{"compound": "cubic GaP", "space_group": "F-43m", "system": "Ni interstitial at the Ga-core 90° Shockley partial dislocation, Burgers vector 1/6⟨112⟩, line along ⟨110⟩, glide plane (111), core structure: glide set, with the double-period reconstruction, one defect per 15.4 Å of line", "method": "r2SCAN", "shortest interatomic distance from Ni in the bulk crystal (charge state 0) [angstrom]": 2.26, "Lowdin charge of Ni, bulk defect in charge state 0 [e]": 0.52, "ΔV_rel (bulk, q = 0) [Å³]": 6.0}